| Compound | Symmetry | System | Method | Remark | Result |
|---|---|---|---|---|---|
| COH(a) → CO(a) + H(a) on the Si-terminated (112) face of the tetragonal polymorph of MoSi$_{2}$ | - | - | harmonic transition-state theory on RPBE//rev-vdW-DF2 | - | log10 of the forward rate constant in s⁻¹ at 200 °C 5.4; log10 of the forward rate constant in s⁻¹ at 300 °C 6.7; log10 of the forward rate constant in s⁻¹ at 400 °C 7.6; common logarithm of the rate constant of the back reaction in s⁻¹ per site, at 300 °C and unit coverages 0.8 |
| oxygen vacancy (V_O) close to the interface between amorphous Al$_{2}$O$_{3}$ and amorphous In$_{3}$GaZn$_{2}$O$_{8}$ | - | within a-Al$_{2}$O$_{3}$, 1.2 Å beyond interface 1, first shell of 3 Al | HSE06 hybrid DFT | one site in one model; one charge is only metastable; this method missed its lab check; includes rebonding | vertical trap level E$_{T}$ − E$_{V}$(a-In$_{3}$GaZn$_{2}$O$_{8}$) for charge 0 → +1 0.44 eV; relaxation energy after the vertical transition from charge 0 to +1 2.43 eV; total mass-weighted displacement, +1/0 10.4 amu^½ Å |
| SrNiIn4 | Cmcm | r2SCAN structure, axes a < c < b | LAK + Boltzmann transport with a constant mean free path | the same calculation in r2SCAN missed its lab check | apparent carrier conc. n$_{Hall}$ at 295 K (from magnitude of avg. R$_{H}$) 9.14 ×10²² cm⁻³; Hall mobility per nanometre of carrier mean free path (T = 295 K) 0.406 cm²/Vs |
| adsorbed Pt cluster of size n = 2 on Ag(111) | - | most stable of the structures adsorbed flat | r2SCAN+rVV10 | - | shortest Pt-Pt internuclear distance in the cluster 2.54 Å; closest contact with a surface Ag atom 2.62 Å; net Bader charge of the cluster -0.67 e; Hirshfeld-partitioned net spin moment on the supported cluster 0.4 μB; adhesion energy relative to the free cluster frozen in its supported geometry (positive = bound) 5.56 eV |
| the aqueous equilibrium [RuO(OH)4] + HF ⇌ [RuO2F(OH)(H2O)] + H2O | - | - | r2SCAN-D4/SMD//B3LYP-D4 with no outer waters | not checked against measurements, and ωB97M-V/SMD's mean absolute error on binding constants is 8.1 log units | base-10 logarithm of the equilibrium constant at 25 °C -1.6 |
| rutile TiO$_{2}$ supercell (16 formula units) containing 1 oxygen vacancy and 2 Lu substituting for Ti | - | most favorable arrangement found, P1 symmetry, no external stress | DD-PBE0 on r2SCAN+rVV10 geometries | not checked against measurements; the rutile cell can't hold a distortion that may lower it; 4f levels left out | calculated band gap E$_{g}$ 3.51 eV |
| gas-phase DEA reaction SnF$_{2}$Cl$_{2}$ + e⁻ → SnF$_{2}$Cl⁻ + Cl | - | - | PBE0-D3(BJ)//ωB97X-D3(BJ) | not checked against measurements | thermodynamic energy threshold E$_{thr}$ at 0 K -0.52 eV |
| gaseous BH2(OSiMe3) | - | name: (trimethylsiloxy)borane | r2SCAN-D4//ωB97X-D3(BJ) | not checked against measurements | vertical ionisation energy (VIE) 9.64 eV; AIE 9.17 eV |
| tantalum-containing Σ = 3 (110) twist boundary in body-centred cubic Mo | - | Mo-site substitution, solute areal density 4.75 nm⁻² | r2SCAN meta-GGA | the solute's site lies off the boundary plane | minimum Ta–Ta separation 2.73 Å; minimum Ta–Mo separation 2.76 Å; Bader charge on the tantalum solute 0.47 e; expansion normal to the boundary relative to the clean boundary 0.06 Å |
| rutile TiO2 with 1 Si for Ti in 8 formula units | - | (110) film at +2% biaxial strain, space group C2, the ideal rutile cell's axes a ≤ b | r2SCAN+rVV10 | not checked against measurements; for one orientation of the dopants | a-axis length 4.559 Å; cell parameter along the b axis 4.559 Å; cell parameter along the c axis 2.980 Å; cell volume per formula unit 30.96 Å³; greatest deviation of any interaxial angle from 90° 1.6 degrees |
| aqueous equilibrium [Zn(H2O)6]²⁺ + C2H4O7P2⁴⁻ ⇌ [Zn(C2H4O7P2)(H2O)3]²⁻ + 3 H2O | - | ligand, in any protonation state: 1-hydroxyethane-1,1-diphosphonate | LC-ωPBE-D3(BJ)/SMD//B3LYP-D4 with no outer waters | the same calculation in ωB97M-V/SMD missed its lab check; the method's mean absolute error on like measurements is 8.8 log units | log K for binding at 25 °C 30.2 |
| an isolated pair of neutral Ti and Zr atoms | - | lowest electronic state found, spin-unrestricted | scalar-relativistic r2SCAN | spin-contaminated, so the true ground state's may differ | number of excess majority-spin electrons at a distance of 1.2 Å 0.00; number of excess majority-spin electrons at a distance of 1.3 Å 0.00; number of excess majority-spin electrons at a distance of 1.4 Å 0.00; number of excess majority-spin electrons at a distance of 1.5 Å 0.00; number of excess majority-spin electrons at a distance of 1.6 Å 0.00 |
| amorphous-phase HfO$_{2}$ | - | reaction Hf-O + H2O → Hf-OH + H-O of one molecule with one Hf-O bond, for one 2.08 Å Hf–O bond chosen for its low-energy transition state, attacked Hf coordinated by 6 O, leaving O by 3 Hf, Hf–O–Hf angles 106° and 147° to that bond | PBE0-D3(BJ) on r2SCAN+rVV10 geometries | barely checked against measurements; a learned potential made the glass; other bonds change too; probably about 0.2 eV too low, to judge by coupled cluster on molecules; the search is unsure in glasses with a metal; the attacked bond doesn't fully break | transition-state energy relative to the gas-phase molecule and pristine glass -0.70 eV; activation barrier ΔE‡ referenced to the molecule's most stable precursor state at the bond 0.50 eV |
| the gas-phase ligand exchange Ir(MeCp)(cod) + AlH3 → IrH(cod) + AlH2(MeCp) | - | cod: 1,5-cyclooctadiene | transition-state theory with Eckart tunneling on ωB97M-V//ωB97X-D3(BJ) | not checked against measurements; in ωB97M-V at 300 °C it's limited by the products' separation, so only an upper bound; one step's saddle wasn't found in DFT | log10 of the fraction of collisions leading to reaction at 100 °C (high-pressure limit) -18.4; log10 of the fraction of collisions leading to reaction at 200 °C (high-pressure limit) -13.9; log10 of the fraction of collisions leading to reaction at 300 °C (high-pressure limit) -11.0; log10 of the fraction of collisions leading to reaction at 400 °C (high-pressure limit) -8.9 |
| InGaZnO$_{4}$ with an amorphous structure | - | O atom (of a hydroxyl; neighbours Ga at 2.02 Å (which has 5 O), Zn at 2.02 Å (5 O), Ga at 2.08 Å (5 O); H at 0.970 Å; 0.97 Å from the defect) at interstitial H (charge +1; as a hydroxyl; nearest metals Ga at 2.4 Å, Ga at 2.7 Å, Zn at 2.7 Å, Ga at 2.8 Å and Ga at 3.2 Å), broadening = 1 eV, energy calibrated to expt. ZnO peak | r2SCAN with a full core hole | such values missed their lab check; a learned potential made the glass; includes a lasting rearrangement of the glass | O K-edge absorption onset at a cross section of 0.25 Mb 534.15 eV; normalized first moment of the O K-edge XAS spectrum over 528–548 eV 539.83 eV; energy of the 1st of 2 peaks in the oxygen K-edge X-ray absorption spectrum 536.3 eV; absorption peak position E$_{peak}$ at the O K edge (peak 2 of 2) 542.8 eV |
| Rh | Fm-3m | cleavage through a sheet of Be on Rh sites in the (111) plane, 4.0 Be per nm² or 1 per 4 primitive cells of the plane, neutral cell, cut between atomic planes 2.19 Å apart | r2SCAN meta-GGA | not checked against measurements | change in rigid work of separation per Be atom relative to the pure crystal 0.05 eV; critical cleavage stress σ$_{c}$ for rigid separation 34.3 GPa; relative change in peak traction with respect to the pure crystal -0.7 % |
| wz-AlN with Y on 8.33% of all cation sites, added plane by plane to adjacent (0001) layers | - | Al$_{44}$Y$_{4}$N$_{48}$ periodic cell, no epitaxial constraint, relaxed lattice | r2SCAN+rVV10 | - | cell volume per cation 21.83 Å³; lattice parameter ratio c/a 1.599; average internal cell parameter u, in units of c 0.3821 |
| the gas-phase dissociation Co(allyl)⁻ → Co⁻ + allyl | - | - | ωB97M-V//ωB97X-D3(BJ) | not checked against measurements; a ground state's spin is unsure | E$_{diss}$ at 0 K 1.61 eV |
| Zr at the (10-12)[1-210] symmetric tilt grain boundary in hcp Ru | - | one solute atom per 0.69 nm² | RPBE | only its sign in r2SCAN was checked against measurements | Rice-Wang strengthening energy per solute atom (positive = strengthening, negative = embrittling), solute in its most stable site on either fracture surface -0.39 eV |
| diamond cubic Si | Fd-3m | interstitial Ti, in the lowest form on its migration path | HSE06 hybrid DFT | the same calculation in r2SCAN missed its lab check | elastic dipole P at charge +1, Fermi level at the valence band maximum, with P$_{ij}$ = P δ$_{ij}$ (positive for expansion of the host) 5.4 eV |
| clean RuAl(110) slab | - | C atom (bonded to H, 2 C and Ru; C-C 1.44 to 1.46 Å, C-Ru 2.12 Å; one of 2 alike) of intact adsorbed Ru(EtCp)2, surface concentration Γ = 1.00 nm⁻² | r2SCAN on r2SCAN+rVV10 geometries | partly dissociated, with a bond stretched by over 18%; at best metastable, as a reacted form is lower | ground-state QTAIM charge of C -0.13 e; Bader charge on core-ionised C, counting the hole's positive charge -1.17 e; Bader electron gain ΔN of the adsorbate in response to core ionization (overestimates the transferred charge) 0.88 |
| beta-Si$_{3}$N$_{4}$ | P6$_{3}$/m | N-on-Si antisite, charge -3, C1 symmetry, local vibrational mode: the only one found about its light atoms, in a phonon gap | PBEsol at r2SCAN's lattice | its lab check passed, but had no case like this; further local modes may be missing; may lie within the host's longitudinal optical band | harmonic frequency ω 774 cm^-1 |
| NH$_{2}$ coadsorbed with EtCp on Ir(111) (EtCp preadsorbed at 1.2 nm⁻²) | - | 1.61 nm² surface supercell | r2SCAN+rVV10//rev-vdW-DF2 | the same calculation in rev-vdW-DF2 missed its lab check on clean surfaces | formation energy referenced to gas-phase NH$_{3}$ and H$_{2}$ -0.37 eV |
| gas-phase reaction GaMe2(OiPr) → GaMe(OiPr) + Me | - | - | a collision-limit estimate on PBE0-D3(BJ) | not checked against measurements | upper-limit estimate of log10(k$_{∞}$ / s⁻¹) at T = 200 °C -15.3; upper-limit estimate of log10(k$_{∞}$ / s⁻¹) at T = 300 °C -9.5; upper-limit estimate of log10(k$_{∞}$ / s⁻¹) at T = 400 °C -5.4 |
| ZrO$_{2}$ in the tetragonal P42/nmc structure with Sr replacing 3.12% of the cations, charge-balanced by vacancies on 1.56% of the O sites | - | in-plane lattice fixed to the polar phase's (111) plane at +1% biaxial strain, most stable orientation of this phase, one Zr$_{31}$SrO$_{63}$ special quasirandom structure | DFT-LDA | not checked against measurements | mean high-frequency relative permittivity 5.49 |
| Fe single atom on pristine GaS monolayer, free-standing | - | - | RPBE on r2SCAN+rVV10 geometries | not checked against measurements; a trap on the path costs more to leave | ΔE‡ for passage through the sheet, relative to the landing site 0.02 eV |
| loss of one Cl atom from adsorbed Al(CH$_{3}$)ClF to the Al/Rh-terminated RhAl(110) surface, leaving Al(CH$_{3}$)F* and Cl* | - | - | RPBE//rev-vdW-DF2 | this method puts whole depositions too far uphill | reaction energy relative to isolated adsorbed species, without coadsorbate interactions -0.01 eV |
| gaseous SbOCl | - | name: chlorooxoantimony | binary-encounter-Bethe (BEB) theory on Hartree-Fock orbitals with an ωB97M-V threshold | not checked against measurements | maximum total ionisation cross section by electron impact 8.46 Å²; electron impact energy at maximum σ$_{ion}$ 72 eV |
| a shorted capacitor of polar (Pca21) Hf0.5Zr0.5O2 (001) between RhAl(110) electrodes | - | 8 cation planes thick, ordered alloy, CsCl-type RhAl strained to fit the film, abrupt single-domain model, polarization counted from cubic fluorite | TASK on r2SCAN+rVV10 geometries | the same calculation in HSE06 missed its lab check | conduction-band offset from the electrode Fermi level (P away from the interface) 1.97 eV; n-type Schottky barrier with polarisation pointing towards the interface 2.41 eV; p-type SBH (polarization away from the interface) 3.38 eV; p-type Schottky barrier with polarisation pointing towards the interface 2.95 eV |
| orthorhombic antipolar Hf$_{0.5}$Zr$_{0.5}$O$_{2}$ (space group No. 61, Pbca) containing germanium on 6.25% of its cation sites | - | in-plane lattice fixed to the polar phase's (001) plane at -2% biaxial strain, most stable orientation of this phase, one Hf$_{15}$Zr$_{15}$Ge$_{2}$O$_{64}$ special quasirandom structure | r2SCAN+rVV10 | - | effective coordination number of germanium 5.7; mean bond length around Ge 1.938 Å; effective coordination number of hafnium 6.8; mean bond length around Hf 2.122 Å; effective coordination number of zirconium 6.8; mean bond length around Zr 2.134 Å |
| orthorhombic TaReSi | Ima2 | r2SCAN-optimized geometry with lattice parameters c < a < b | HSE06 hybrid DFT | - | ⟨v$_{F}$⟩ 4.48 ×10⁵ m/s |
| α-Al$_{2}$O$_{3}$ | - | Zn dopant on an Al site, Δμ$_{i}$ = 0 for all elements, relative to the elemental phases | rev-vdW-DF2 with HSE06 band edges | not checked against measurements | formation energy with the Fermi level at midgap 4.18 eV; equilibrium charge state for a mid-gap Fermi level -1 e |